PBEsol+D3 predicts that the (001) surface of monoclinic InGaO3 (C2/m) (11.8 Å film) has a calculated smallest direct gap of 0.569 eV. As measured, bulk InGaO3 (β-Ga2O3 type, C2/m) has a band gap of 3.3 eV (approximate).
PET-MAD-S 1.6+D3(BJ) (machine-learned potential) predicts that orthorhombic AlIn$_4$Sb$_5$ (Imm2, No. 44) has a volume of 33.2 Å^3/atom.
PBEsol+D3(BJ) predicts that As-site Ge (Ge$_{\mathrm{As}}$) (site 1 of 4) in trigonal Ga$_2$NAs (P3m1, No. 156) (with 25% germanium) has a N(E) within ~0.4 eV of E$_F$ of 0.147 states/eV per atom.
SevenNet-0 (machine-learned potential) gives the (110) facet of tetragonal CrB (film thickness 5.1 Å) a surface energy of 3.11 J/m2.